DFT results

* Ca2Cs2H2ClF3 (No. 69): HSE06 formation energy -2.3 eV atom⁻¹
* TiHf4N5 (No. 87), (110) slab, film thickness 5.0 Å: r2SCAN γ_surf 2.3 J m-2
* L12 Ir3Hf: sX-LDA theoretical energy gap 0.0 eV
* Mg4Ca3 (No. 139): vdW-DF-cx (remark: doubtful) mean density of states in a window of roughly ±0.2 eV centred on E_F 0.582 states/eV per atom
* HfTa5C6 (P-3m1), neutral Hf-on-Ta antisite (site 2 of 3), 48-atom cell, from the pure elements: r2SCAN+SOC (remark: doubtful: it includes the strain energy of another functional's geometry) formation enthalpy -1.0 eV
* Mg2SiO4 (magnesium orthosilicate) (No. 70), (001) slab, film thickness 13.5 Å: LDA (remark: doubtful: it includes the strain energy of another functional's geometry) γ_surf 1.3 J m-2
* Sr6Rh2Ag (P-31m), (11-20) surface, 3.7 Å film: HSE06 mean density of states in a window of roughly ±0.2 eV centred on E_F 0.592 states/eV per atom
* Ni2SSe3 (No. 12): rev-vdW-DF2 mean atomic volume 17 A^3/atom
* Pt4Si (No. 129), (100) slab, film thickness 7.9 Å: r2SCAN (remark: doubtful) mean density of states in a window of roughly ±0.2 eV centred on E_F 0.649 states/eV per atom
* ZnLu2O4 (No. 12), substitutional Ag on the Zn site (AgZn), substituted fraction x = 1/4: PBE0-1/3 (remark: doubtful) theoretical maximum gap around the Fermi energy 3.108 eV
* Ir2Nb2Mg (No. 127), (100) slab, film thickness 7.6 Å: HSE06 mean density of states in a window of roughly ±0.2 eV centred on E_F 0.648 states/eV per atom
* Co5RhNi5 (P1): HSE06 (remark: doubtful: it includes the strain energy of another functional's geometry) alloy formation enthalpy from the P-1 parent compounds Rh6Ni5 and Co6Ni5 -7.265 meV per atom